PbI2, freestanding sheet; DFT (PBEsol); a-axis lattice constant: 4.539 angstrom; thickness between the outermost atoms: 3.728 angstrom
GeSi2 [P-1]; GFN1-xTB (tight binding); volume: 23 Å³ per atom